Simulation summary

Task: estimate the SevenNet-l3i5 (machine-learned potential) result for rhombohedral bismuth (at 1.5 GPa).
Answer: lowest zone-centre optic mode frequency (negative when imaginary) 64.05 cm-1

Q: What does CHGNet 0.3.0 (machine-learned potential) give for A-type yttria (+2% biaxial strain in the (10-10) plane, other dimensions held)?
A: The lowest zone-centre optic mode frequency (negative when imaginary) is 114.1 cm-1.

Task: estimate the EAM (force field) result for Cu$_{2}$NiPt (space group R$\bar{3}$m).
Answer: lowest zone-centre optic mode frequency (negative when imaginary) 57.72 cm-1

Task: estimate the DFT-PBE result for Ba$_{2}$SeS (space group P4/mmm) (+3.6% biaxial strain in the (001) plane).
Answer: lowest zone-centre optic mode frequency (negative when imaginary) 50.29 cm-1

Q: What does PET-OMat-S (machine-learned potential) give for Al$_{3}$NiPtCu (space group Amm2)?
A: The lowest zone-centre optic mode frequency (negative when imaginary) is 76.35 cm-1.

Task: estimate the DFT (LDA) result for rock-salt indium(III) arsenide (-0.8% biaxial strain in the (111) plane).
Answer: lowest zone-centre optic mode frequency (negative when imaginary) 129.6 cm-1

Q: What does DFT (LDA) give for Hg$_{5}$S$_{4}$Te (space group I$\bar{4}$m2)?
A: The lowest zone-centre optic mode frequency (negative when imaginary) is 10.98 cm-1.

Q: What does DFT-PBE give for Y3NTe3 (space group P-62m)?
A: The lowest zone-centre optic mode frequency (negative when imaginary) is 63.25 cm-1.

Q: What does MACE-MPA-0 (machine-learned potential) give for Pt$_{2}$FeCuF$_{12}$ (space group P$\bar{1}$)?
A: The lowest zone-centre optic mode frequency (negative when imaginary) is 68.48 cm-1.

Q: What does PET-OMat-S (machine-learned potential) give for SnFe$_{2}$PbO$_{6}$ (space group R3)?
A: The lowest zone-centre optic mode frequency (negative when imaginary) is 83.89 cm-1.

Q: What does DFT-PBEsol give for Pb2SSe (space group R-3m) (at 0.5 GPa)?
A: The lowest zone-centre optic mode frequency (negative when imaginary) is 56.18 cm-1.

Task: estimate the DFT-PBEsol result for In2PAs (space group P3m1) (-1.5% uniaxial strain along [0001]).
Answer: lowest zone-centre optic mode frequency (negative when imaginary) 41.95 cm-1